Calculated properties

| crystal | space group | system | functional | remark | result |
|---|---|---|---|---|---|
| 4H-SiC | - | H_i-P_Si complex, 4H polytype, charge +1, spin 1/2, on the hexagonal site of Si, about C3v symmetry, nucleus: Si with 4 C at 1.87 to 1.92 Å, 3.15 Å from the atom with the most spin, mean of 6 alike | DD-PBE0 on HSE06 geometries | this charge is never the stable one | net spin within the atom's Voronoi cell 0.011 electrons |
| Cl-covered Ti5Si3(0001) surface with Si/Ti termination (atomic Cl adlayer) | - | 1.44 nm² of surface per periodic cell | rev-vdW-DF2 | - | surface work function at 4.2 adsorbates/nm² 5.40 eV; Bader net charge per adsorbed species (mean) at 4.2/nm² -0.62 e; surface work function at 5.6 adsorbates/nm² 5.75 eV; Bader net charge per adsorbed species (mean) at 5.6/nm² -0.58 e; surface work function at 6.9 adsorbates/nm² 5.96 eV; Bader net charge per adsorbed species (mean) at 6.9/nm² -0.57 e |
| Ir | Fm-3m | free-standing 1.11 nm thick (111) film, 5 atomic layers, with 7.8 Cl atoms/nm² adsorbed in an ordered layer on the top face, 300 K, current along [10-1] | PBEsol on rescaled r2SCAN geometries | not checked against measurements; the adsorbed atoms are so close that they probably repel and overlap | conductance per unit width in the ballistic limit (Fermi energy shifted by -0.2 eV) 21.2 G₀/nm; conductance per unit width in the ballistic limit (Fermi energy shifted by -0.1 eV) 21.6 G₀/nm; conductance per unit width in the ballistic limit (Fermi energy shifted by +0.1 eV) 20.2 G₀/nm; conductance per unit width in the ballistic limit (Fermi energy shifted by +0.2 eV) 20.8 G₀/nm |
| [Ru(NH3)(OH)4(H2O)](aq) | - | triplet state, octahedral geometry | ωB97M-V/SMD//B3LYP-D4 with no outer waters | - | Ru–N(ammine) Wiberg bond order 0.36; smallest Wiberg bond order among the Ru–OH bonds 0.60; WBI_max(Ru–OH) 0.70; Wiberg bond order between Ru and coordinated water 0.24 |
| a-InGaZnO4 at a low density of 5.24 g/cm³ | - | Ga atom (bonded to 4 O; 3.61 Å from the defect) at an O vacancy (charge 0; the missing O was bonded to 2 In and 1 Zn; nearest metals In at 1.8 Å, Zn at 2.1 Å, In at 2.5 Å, Ga at 3.1 Å and Ga at 3.6 Å) | r2SCAN meta-GGA | not checked against measurements; a learned potential made the glass; with the core hole its sign may differ | Ga 1s XPS binding energy shift (initial-state approximation) referenced to the mean of all Ga sites in the defect-free film 0.16 eV; Ga 1s BE shift (initial state only, same atom, defective minus pristine) 0.00 eV |
| HfO2 (polar orthorhombic, No. 29) doped with La and Nb on 6.25% and 6.25% of the cation sites respectively | - | zero pressure, single Hf28La2Nb2O64 SQS realization, uniform (no nucleation or domain walls) switching via Pbcm with through-plane O displacement past the cations | DFT (PBEsol) | not checked against measurements | transition-state energy for polarization switching, relative to the initial polar state 147.3 meV per formula unit; energy of the switched state referenced to the as-built state, dopants staying on the same sites 2.0 meV per formula unit; half of the polarisation reversal 2P_s along the c-axis 68.1 μC cm⁻² |
| reaction cyclo[CH(CH(CH3)2)CH2CH2CH(CH3)CH2CH2]* → cyclo[C(CH(CH3)2)CH2CH2CH(CH3)CH2CH2]* + H* on Ru(10-11) | - | - | harmonic transition-state theory on rev-vdW-DF2 | this method missed its lab check on barriers; a lower path, on which other bonds change too, may exist | log10 of the forward rate coefficient in s⁻¹ at 200 °C 0.5; log10 of the forward rate coefficient in s⁻¹ at 300 °C 2.6; log10 of the forward rate coefficient in s⁻¹ at 400 °C 4.1; base-10 logarithm of the per-site reverse rate constant in s⁻¹ at 300 °C and unit coverages 2.2; log10 of the reactive sticking probability at 300 °C -3.1 |
| antifluorite Rh2P | - | - | r2SCAN with spin–orbit coupling + Boltzmann transport | the same calculation in r2SCAN missed its lab check | phonon-limited electron mean free path at 295 K, calculated as ρλ divided by the phonon-limited resistivity 24.3 nm; current-weighted electron mean free path at 295 K 24.8 nm |